DFT results

Formula; Case; Functional; Remark; ΔEsw (switching barrier) [meV per formula unit]
HfO₂:Sr (Pca2₁, 3.12% cation-site substitution, 1.56% of O sites vacant for charge balance); (111) film, -1% biaxial strain, one Hf₃₁SrO₆₃ SQS, lowest-barrier unconstrained switching path found, 32 f.u.; GGA-PBEsol; not checked against measurements; 35.7